r2SCAN+U run on silver nickel chloride AgNi2Cl6 [P-31m] finished: μ_0M_s = 0.19 T, P(EF) = 100 %
r2SCAN run on Fe3Ni6Ir intermetallic [P21/m] finished: μ_0M_s = 1.44 T, P(EF) = -50 %